r2SCAN+rVV10 predicts that the (101) face of Zr₂P₄O₁₁F₆ (P2₁/m, no. 11) has a surface energy of 0.15 J/m2.
r²SCAN predicts that the (10-10) face of FeMn₃NbHf (P6₃mc, no. 186) has a surface energy of 2.27 J/m2.
r²SCAN predicts that the (100) face of FeBi₂O₅ (P1, no. 1) has a surface energy of 0.46 J/m2.
GGA-PBEsol predicts that the (100) surface of SrFeAlTiN2 (P21/m) has a surface energy of 1.34 J/m2.
r²SCAN predicts that the (111) face of Be₄Ge₅As₆Po (F-43m, no. 216) (remark: may be polar) has a surface energy of 0.81 J/m2.
r²SCAN predicts that the (100) face of AgRbF₃ (Pm-3m, no. 221) has a surface energy of 0.39 J/m2.
r²SCAN gives the (001) face of NaAgNO₃F (P2₁2₁2₁, no. 19) a surface energy of 0.21 J/m2.
r2SCAN+rVV10 gives the (11-20) face of FeNaSe₂ (R3, no. 146) (remark: may be polar) a surface energy of 0.44 J/m2.
r²SCAN gives the (111) face of Cr3Si-type triniobium aluminide a surface energy of 2.16 J/m2.
r²SCAN gives the (11-22) face of Mo₃VMgN₆ (P-6c2, no. 188) a surface energy of 2.28 J/m2.
r²SCAN predicts that the (20-1) face of GaFe₂Ce₆ (C2/m, no. 12) has a surface energy of 0.92 J/m2.
r²SCAN gives the (101) face of AlBeRh₂ (P4/mmm, no. 123) a surface energy of 2.55 J/m2.
r²SCAN gives the (310) face of Mn₄MoC₂ (C2/c, no. 15) a surface energy of 1.96 J/m2.
r2SCAN+rVV10 predicts that the (001) face of Ga₂Co₂Fe₂NbZr (P-4m2, no. 115) has a surface energy of 2.27 J/m2.
r²SCAN predicts that the (100) surface of Mn3FeB2 (Fmm2) has a surface energy of 2.85 J/m2.
r²SCAN gives the (001) surface of Be4Ga2Ge3SiN10 (P21) a surface energy of 2.15 J/m2.